DFT results

Calculations on Ag_Cu in intermetallic Au₅CuBi (space group #123) (sublattice concentration 1/4) with DFT-r2SCAN yield a lattice parameter a of 3.983 Å, a c of 8.721 Å, a mean distance between the dopant and its 12 nearest neighbours of 2.889 Å and an atomic volume change ΔΩ/Ω0 of 1.020 %.

Calculations on ScMnFeB₂ (scandium manganese iron boride) (space group #119) with DFT-PBEsol yield a lattice parameter a of 3.361 Å and a c of 9.032 Å.

Calculations on MgTa₂Se₄ (magnesium tantalum selenide) (space group #58) with DFT-PBEsol yield a heat of formation of -0.94 eV/atom.

Calculations on Zn_Co in FeCoNi₂B₂ (iron cobalt nickel boride) (space group #8) (sublattice concentration 1/6) with DFT-r2SCAN yield a density of states within about 0.4 eV of the Fermi energy of 0.613 states/eV per atom, a spin polarisation near the Fermi level of -55.80 %, a total spin magnetic moment of the cell of 23.69 Bohr magnetons and a maximum local spin moment of 2.537 Bohr magnetons.

With rVV10, we obtain for a 2D form of HfPtSe₃Te (space group #8) (1-layer) (remark: doubtful) an E_vac − EF of 4.76 eV.

With DFT-r2SCAN, we obtain for a (112̄0)-oriented BaMnP₂S₈ surface (space group #147) (slab thickness = 8.7 Å) a surface energy of 0.44 J m-2.

Calculations on a (100)-oriented Ga₅NAs₄ surface (space group #44) (slab thickness = 7.7 Å) with PET-OMAD-S (machine-learned potential) yield a surface energy of 0.55 J m-2.

With r²SCAN+D4+SOC, we obtain for LuH₂Br (space group #166) a harmonic average of the effective mass of holes over crystal directions of 0.239 m_0.

Calculations on the (0001) surface of Fe3Pt (space group P63/mmc) (6.4 Å film) with MEAM (force field) yield a surface energy of 2.32 J m-2.

With DFT-PBEsol, we obtain for N substituting for P (site 1 of 2) in In6P2As3Sb (space group P3m1) (1 in 6) a substitution energy of 1.49 eV.

With DFT-HSE06, we obtain for a (112̄0) slab of SrCaAg₂As₂ (strontium calcium silver arsenide) (space group #164) (slab thickness = 6.7 Å) an IP of 4.24 eV.

With r²SCAN+D3(BJ)-ATM, we obtain for Mo substituting for Ta in Mg2TaN3 (space group C2/m) (1 in 6) (remark: doubtful: differences from other cells or methods may come from unequal k-meshes, smearings or other settings) a maximum local spin moment of 0.502 Bohr magnetons.

With DFT-r2SCAN, we obtain for Cl_O in Sn₂CN₂O (space group #56) (sublattice concentration 1/8) a substitution energy of 3.09 eV.

With DFT-HSE06, we obtain for a (100)-oriented intermetallic ZrPd₂Cu surface (space group #139) (slab thickness = 7.9 Å) (remark: doubtful: it includes the strain energy of another functional's geometry) a surface energy of 1.97 J m-2.

Calculations on V_F (q = 0) (site 2 of 2) in Li₂PbF₆ (lithium lead fluoride) (space group #146) (36-atom supercell) with DFT-PBEsol yield a total spin magnetic moment of the cell of 1 Bohr magnetons and a maximum local spin moment of 0.172 Bohr magnetons.

Calculations on a (001) slab of Sc₅S₂ (scandium sulfide) (space group #15) (slab thickness = 12.4 Å) with MACE-MPA-0 (machine-learned potential) yield a surface energy of 1.13 J m-2.